DFT results

formula; symmetry; case; method; isotope shift of the harmonic wavenumber (¹³C in place of ¹²C at the defect's C) [cm-1]; isotope shift of the harmonic wavenumber (³⁰Si in place of ²⁸Si at a Si 1.65 Å from the defect's F) [cm-1]
diamond cubic silicon; Fd-3m; F_i–C_i center, charge 0, Cs symmetry, local vibrational mode: the highest of 3; r2SCAN; -27.5; -3.8